a-Ga-Zn-O (cation ratio Ga:Zn = 2:1), Zn atom (bonded to 4 O at 1.88 to 2.03 Å), undefected host, quenched structure no. 6 | r2SCAN with semicore states (remark: such values missed their lab check; a learned potential made the glass) | quadrupole coupling C_Q of ⁶⁷Zn -23.8 MHz
hydroxylated α-Al2O3(0001) slab bearing 15.3 bridging OH per square nanometer of surface, band of the bend of OH bonded to two Al (the 3rd highest in wavenumber of 3 such; one mode per cell) at the reacting site after the step O-H* + O-Hf(OH)3* → (O)2Hf(OH)2* + H2O (earlier: HfCl4 binds at O-H and loses Cl as HCl, then H2O replaces the grafted group's Cl with OH, releasing HCl (three times)), 1.4 nm² supercell | DFT (PBEsol) (remark: not checked against measurements; the product may have lower forms; less sure, as it couples to atoms that were held; rough, from few k-points) | infrared intensity (per cell, summed over both in-plane directions) 190 km/mol
monoclinic hafnium dioxide, yttrium incorporated on the hafnium sublattice next to zirconium incorporated on the hafnium sublattice (Y_Hf–Zr_Hf), charge 0, spin 1/2, about C1 symmetry, nucleus: Hf with 7 O at 2.05 to 2.18 Å, 2.16 Å from the atom with the most spin | r2SCAN on HSE06 geometries | net spin on the atom (in its Voronoi cell) -0.015 electrons
interstitial H close to the interface of HfO2 on the In-terminated (001) surface of InP, 6.2 Å into the InP from interface 2, the lower cation-terminated (001) face of InP against HfO2, bonded to 1 P at charge +1, bonded to 1 In at charge -1, Fermi level at the VBM of InP, against H2 molecules | HISS (remark: one site in one model; not checked against measurements) | formation energy (charge 0) 1.77 eV
reactant complex of the gas-phase protolysis TiCp(OH)Cl2 + H2O → TiCp(OH)2Cl + HCl, S = 0 | PW6B95-D3(BJ)//ωB97X-D3(BJ) (remark: not checked against measurements) | enthalpy at 298 K relative to the separated reactants -32.2 kJ/mol
Si vacancy (V_Si) near the Al2O3/4H-SiC(0001) interface, interface 1 between Al2O3 and the Si face, (0001), of 4H-SiC, site 0.8 Å into the 4H-SiC, bonded to 3 C and 1 O | HSE06 hybrid DFT (remark: one site in one model; a metastable level; the defect moves or rebonds away from this site; includes a wider rearrangement of the stack; not converged with the cell's size; this method missed its lab check) | transition level above valence band of 4H-SiC (-2/-3) 0.75 eV | transition level below conduction band of 4H-SiC (-2/-3) 2.39 eV | transition level above valence band of amorphous Al2O3 (-2/-3) 2.35 eV | transition level below conduction band of amorphous Al2O3 (-2/-3) 3.09 eV
amorphous In-Ga oxide (In:Ga = 1:2), Ga atom (neighbours O at 1.87, 1.92, 1.98 and 2.13 Å; H at 1.63 Å; nearest metal Ga at 3.11 Å; 1.63 Å from the defect) at interstitial H (charge -1; as H on metal; nearest metals Ga at 1.6 Å, Ga at 2.0 Å, Ga at 2.9 Å, Ga at 3.0 Å and In at 3.1 Å) | HSE06 on r2SCAN geometries (remark: such values missed their lab check; a learned potential made the glass; usually not the lowest form at this charge; the sign means little, as η is near 1) | quadrupole coupling C_Q of ⁷¹Ga -14.5 MHz | field-gradient asymmetry η 0.92
*CH3CCH → *CH3CC + *H on the Si/Ti-terminated Ti5Si3(0001) facet | RPBE//rev-vdW-DF2 (remark: the program warned about an electronic state) | activation barrier from the adsorbed reactant 1.11 eV | energy of the transition state relative to the gas-phase reactant -2.08 eV
hydroxylated α-cristobalite SiO2(101) (single silanols, 4.9 OH/nm²), reaction O-Ge(OEt)3* + Se(SiMe3)2 → O-Ge(OEt)2(Se(SiMe3))* + SiMe3(OEt) (ligand swap with a co-reactant; following O-H* + Ge(OEt)4 → O-Ge(OEt)3* + EtOH; the grafted Ge is bonded to one O of the surface), 1.63 nm² surface cell | r2SCAN+rVV10 (remark: not checked against measurements) | activation barrier (from the adsorbed state) 1.17 eV | transition-state energy (relative to the separated reactants) 0.48 eV | reverse barrier (from the adsorbed products) 1.54 eV | overall barrier (largest rise from any state to a later one, desorption included) 1.17 eV
cubic trinickel aluminide (space group Pm-3m), I bound to the Al vacancy, I neighboring 12 Ni, incl. Al vacancy formation, μ_I from I2(g), μ_Al from pure Al | PBEsol on rescaled r2SCAN geometries (remark: not checked against measurements; run without spin, though r2SCAN would give the crystal moments) | solution energy (without zero-point energy) 3.08 eV | solution energy (with zero-point energy from r2SCAN) 3.10 eV
gaseous SnCl2(C2H4), name: dichloro(ethylene)tin | G0W0@ωB97X-D3(BJ)//ωB97X-D3(BJ) | binding energy of occupied level 1 (counted from the highest, with levels of like energy grouped) 9.6 eV
SiO2/Si0.75Ge0.25(110) interface with the Si0.75Ge0.25 strained to Si, Si dangling bond (backed by three Si, a centre of the Pb family) near the interface, 0.7 Å into the Si0.75Ge0.25 from interface 2, total charge -1, reaction: Si-H + H in a bond of the channel → bare Si + H2 | HISS (remark: one path at one site in one model; the bonds that change differ from those named; the same calculation in HSE06 missed its lab check) | reaction energy (final less initial state) -0.19 eV
Sc,Mo-codoped polar orthorhombic HfO2 (Pca2₁) with 12.5% Sc and 6.25% Mo on the cation sites, zero pressure, one Hf26Sc4Mo2O64 SQS | DFT-LDA (remark: not checked against measurements) | mean optical permittivity 5.48
a-In-Ga-O (cation ratio In:Ga = 1:1), Ga atom (bonded to 5 O; 3.93 Å from the defect) at an O vacancy holding two H (charge 0; as two H on metals; the missing O was bonded to 2 In and 1 Ga; nearest metals Ga at 1.7 Å, In at 2.2 Å, In at 2.2 Å, In at 3.6 Å and Ga at 3.7 Å) | r2SCAN meta-GGA (remark: not checked against measurements; a learned potential made the glass; with the core hole its sign may differ) | initial-state Ga 1s binding-energy shift (relative to its element's mean in the defect-free film) 0.11 eV | initial-state Ga 1s binding-energy shift (relative to the same atom without the defect) 0.01 eV
diamond cubic Si (space group Fd-3m), Ga on Si's site next to a vacancy of Si, in its lowest form at each charge | HSE06 hybrid DFT | relaxation volume (charge +1, Fermi level at the valence band top) -3.4 Å³ | relaxation volume (charge +1, Fermi level at the conduction band bottom) -6.3 Å³ | slope of the formation energy with tensile biaxial strain in the (001) plane (charge +1, Fermi level at the valence band top) 26 meV/% | slope of the formation energy with tensile strain under uniaxial stress along [110] (charge +1, Fermi level at the valence band top, minimum over orientations) 9 meV/% | slope of the formation energy with tensile strain under uniaxial stress along [110] (charge +1, Fermi level at the valence band top, maximum over orientations) 16 meV/%
a-In-Zn-O (cation ratio In:Zn = 2:1), In atom (bonded to 6 O; 2.43 Å from the defect) at interstitial H (charge -1; as a hydroxyl; nearest metals In at 2.4 Å, In at 2.6 Å, Zn at 2.7 Å, Zn at 2.7 Å and In at 2.8 Å) | r2SCAN meta-GGA (remark: such values missed their lab check, which had only other elements; a learned potential made the glass; it may ionize in a larger cell; metals trap two of the electrons, and in HSE06 such forms are almost never as stable as charge +1) | quadrupole coupling C_Q of ¹¹⁵In 110 MHz | field-gradient asymmetry η 0.64
interstitial H in the near-interface region of a pseudomorphic Al0.5Ga0.5N/GaN(0001) heterostructure, 6.3 Å into the Al0.5Ga0.5N from interface 1, the Ga face, (0001), of GaN against Al0.5Ga0.5N, bonded to 1 Ga + 1 N at charge +1, bonded to 2 Al + 1 Ga at charge -1, Fermi level at the VBM of GaN, against H2 molecules | r2SCAN meta-GGA (remark: one site in one model; not checked against measurements) | formation energy (charge +1) -0.10 eV
a-In-Zn-O (cation ratio In:Zn = 1:3), Zn atom (bonded to 6 O at 2.08 to 2.41 Å), undefected host, quenched structure no. 5 | r2SCAN with semicore states (remark: such values missed their lab check; a learned potential made the glass) | quadrupole coupling C_Q of ⁶⁷Zn 13.2 MHz
a shorted capacitor of polar (Pca21) Hf0.5Zr0.5O2 (001) between W(110) electrodes, 8 cation planes thick, ordered alloy, bcc W strained to fit the film, single domain, polarization counted from cubic fluorite, with Ga in place of all the outermost cations and 1/2 O removed for each outermost cation at its top interface, polarized away from the top interface | HSE06 band edges on the r2SCAN+rVV10 line-up (remark: this method missed its lab check; an interface reacted) | electron barrier (interface that the polarization points away from) 3.33 eV | electron barrier (interface that the polarization points toward) 2.46 eV | hole barrier (interface that the polarization points away from) 2.44 eV | hole barrier (interface that the polarization points toward) 3.31 eV
heavily doped InP (F-43m) with 3.12% substitution of In by Y ([Y] = 6.1×10²⁰ cm⁻³), ordered neutral dopants, r2SCAN+rVV10 lattice parameters of the pristine host, spin-orbit coupling neglected | r2SCAN meta-GGA (remark: not checked against measurements) | number of free carriers per dopant in the host's bands 0.00
heavily C-doped InAlP2 (P-4m2) with 6.25% substitution on the Al sublattice (6.8×10²⁰ cm⁻³), chemically ordered alloy, supercell of neutral dopants, lattice constants from undoped r2SCAN, m dopant site, SOC not included | r2SCAN meta-GGA (remark: not checked against measurements; another form is close in energy, and other methods may prefer it) | calculated mean energy of the second-lowest minority-spin impurity band in the gap (above the valence band edge) 1.89 eV | calculated bottom of the second-lowest minority-spin impurity band in the gap (above the valence band edge) 1.69 eV | calculated top of the second-lowest minority-spin impurity band in the gap (above the valence band edge) 2.01 eV | filling of the second-lowest minority-spin impurity band in the gap 0.0 % | share on C of the second-lowest minority-spin impurity band in the gap 13 % | share on C's neighbors of the second-lowest minority-spin impurity band in the gap 24 %
a-In–Ga–Zn–O with cation ratio In:Ga:Zn = 2:3:1, O atom (bonded to 1 In and 2 Ga; to 2 In and 2 Ga without the defect; 2.20 Å from the defect) at interstitial H (charge -1; as a hydroxyl; nearest metals Ga at 2.3 Å, In at 2.7 Å, In at 2.8 Å, In at 3.1 Å and Ga at 3.2 Å) | LAK on r2SCAN geometries (remark: such values missed their lab check; a learned potential made the glass; it may ionize in a larger cell; metals trap two of the electrons, and in HSE06 such forms are almost never as stable as charge +1; the sign means little, as η is near 1) | quadrupole coupling C_Q of ¹⁷O 3.29 MHz
periclase (magnesia), nitrogen incorporated on the oxygen sublattice next to the oxygen vacancy (N_O–V_O), in the lowest-lying minimum on its diffusion path | DFT (PBEsol) (remark: a rival form or path lies close; not checked against measurements) | lowest principal value of the elastic dipole (positive if it expands the crystal) (charge -1, Fermi level at the valence band top) 6.4 eV | middle principal value of the elastic dipole (positive if it expands the crystal) (charge -1, Fermi level at the valence band top) 7.0 eV | highest principal value of the elastic dipole (positive if it expands the crystal) (charge -1, Fermi level at the valence band top) 7.2 eV
gaseous GaMe2(Me-amd), name: (N,N'-dimethylacetamidinato)dimethylgallium | binary-encounter-Bethe (BEB) theory on G0W0 levels//ωB97X-D3(BJ) (remark: not checked against measurements) | electron energy at the peak of the ionization cross section 74 eV
Ni at the coincidence interface of Mo(110) with Ru(0001), one solute atom per 1.05 nm², matched at 15:16 surface cells, rotated by 24.7°, Ru strained by 3% and 0.9% | DFT (PBEsol) (remark: the same calculation in r2SCAN missed its lab check; an idealized interface, with no sites tried inside the Ru) | Rice-Wang change in the work of separation per solute atom (negative if embrittling) (solute on the Ru fracture surface) 0.62 eV
SiH3Cl(ads) → SiH3(ads) + Cl(ads) on tetragonal WSi2(112) (Si termination, Si precoverage 14.5 nm⁻²), 1.24 nm² surface supercell | harmonic transition-state theory on RPBE//rev-vdW-DF2 (remark: the surface itself rearranges; the search may have missed a lower arrangement of the layer) | log10 of the backward rate constant in s⁻¹ (300 °C, per site at unit coverages) -4.5
amorphous InGaZnO4 with 6.9 OH per nm², band of the Si-Cl stretch of Cl bonded to Si (mixed with the Si-Si stretch of Si bonded to three Cl and Si; the higher in wavenumber of 2 such; one mode per cell) at the reacting site after the step O-Si(SiCl3)Cl2* + H2O → O-Si(SiCl3)Cl(OH)* + HCl (earlier: Si2Cl6 binds at O-H and loses Cl as HCl; SiCl3 = trichlorosilyl), 1.2 nm² cell | DFT (PBEsol) (remark: not checked against measurements; one small patch, and a learned potential made the glass; another conformer than in r2SCAN+rVV10; the product may have lower forms) | infrared intensity (per cell, field normal to the surface) 3.4 km/mol
Ir(hfac)(CO)2(ads) → Ir(hfac)(CO)(ads) + CO(ads) on Ir(211) bearing 7.7 O atoms per square nanometre, 1.82 nm² cell, hfac: hexafluoroacetylacetonate | optB88-vdW//rev-vdW-DF2 (remark: the same calculation in rev-vdW-DF2 missed its lab check on clean surfaces' barriers; the barrier may be far too high, as the path may not begin at the reactant's lowest pose; it binds differently on the clean surface) | energy of the transition state less that on the clean surface, both relative to the gas 3.37 eV
TiB2 (space group P6/mmm), Ga migration by the vacancy mechanism, on Ti's site, paired with a vacancy of Ti, rich limits set by the pure elements or spontaneous vacancies, ignoring other compounds | PBEsol on r2SCAN geometries (remark: the same calculation in r2SCAN missed its lab check; may not be converged with the cell's size; an upper bound; diffusion in real samples may be far faster) | activation energy of diffusion with equilibrium vacancies (Ti-rich) 10.75 eV | activation energy of diffusion with equilibrium vacancies (B-rich) 7.36 eV
ZrO2(-111) (monoclinic, hydroxylated, bridging OH at 4.5 nm⁻²), O atom (bonded to C and Hf, and to Zr of the surface; one of 2 alike) of intact adsorbed Hf(OMe)4, adsorbed at an areal density of 0.75/nm² | HSE06 ΔSCF on r2SCAN+rVV10 geometries (remark: not checked against measurements; a bond of the surface opens) | core-level O 1s binding-energy shift (relative to O bonded to C and Hf in gaseous Hf(OMe)4) -0.66 eV
slab model of the monoclinic ZrO2 (001) surface (P21/c, free-standing, 6 cation layers), 2×1 cell, bare, La–F codoped (1 La for Zr, 1 F for O) per 54 Å² cell, dopants in the second cation layer | r2SCAN+rVV10 (remark: not checked against measurements) | mean effective coordination number of La 7.3 | mean bond length of La 2.417 Å | mean Bader charge of La 2.17 e | mean number of cations bound to F 3 | mean bond length of F 2.250 Å | mean Bader charge of F -0.81 e
Si3N4 on Si(001), Si atom (bonded to 3 Si at 2.35 to 2.41 Å; 2.1 Å from the defect's centre; 5.1 Å into the Si from the interface) at a Si vacancy (charge -1; spin moment 1 μB; 3.8 Å into the Si from the interface) in a stack | HSE06 ΔSCF (remark: atoms' shifts narrowly missed their lab check; one small model of the interface; the mean of any spin-split line; atoms move off their sites; the frozen core made Si's shifts 12% too large in test molecules) | core-level Si 2p binding-energy shift (relative to the same atom without the defect) -1.01 eV